DFT results

3-fold coordinated fluorine atom in a 4 nm HfO2 dielectric (1 nm SiO2 underlayer, +0.2 V dipole) by HSE06 trap levels in multiphonon rate equations with Poisson's equation → log₁₀(ΔVth/mV) 0.0934